First-principles data

At the DFT-r2SCAN level, an O atom (bonded to 2 In and 1 Ga; 2.65 Å from the defect) at interstitial H (charge -1; as a hydroxyl; nearest metals Zn at 2.4 Å, Ga at 2.4 Å, Ga at 2.5 Å, In at 2.7 Å and Zn at 2.7 Å) in amorphous InGaZnO4 (cooled at 270 K/ps) (remark: such values missed their lab check; a learned potential made the glass; the structure isn't a minimum in HSE06; it may ionize in a larger cell; metals trap two of the electrons, and in HSE06 such forms are almost never as stable as charge +1) shows a NQCC C_Q for ¹⁷O of 3.90 MHz and an electric field gradient asymmetry parameter of 0.35.

At the DFT-r2SCAN level, Cu substituting for Ga (Cu_Ga) in gallium(III) arsenide (charge -2) shows an off-center displacement of Cu of 0.00 Å.

According to r2SCAN+rVV10//rev-vdW-DF2, RuO(PhEt) adsorbed on Ru(10-15) (PhEt: ethylbenzene) (remark: the same calculation in rev-vdW-DF2 missed its lab check) has a formation energy referenced to solid Ru and gas-phase CH₄, H₂O and H₂ of 5.46 eV.

At the LAK level, ScPdGe (scandium palladium germanide) (P-62m, #189) (r2SCAN structure) shows a (ρ₀λ)_a, constant mean free path of 18.2 ×10⁻¹⁶ Ω m², a ρ₀λ product along c (constant mean free path approximation) of 10.2 ×10⁻¹⁶ Ω m² and a resistivity times electron mean free path (same λ for all states, from the directional mean of the conductivity) of 14.4 ×10⁻¹⁶ Ω m².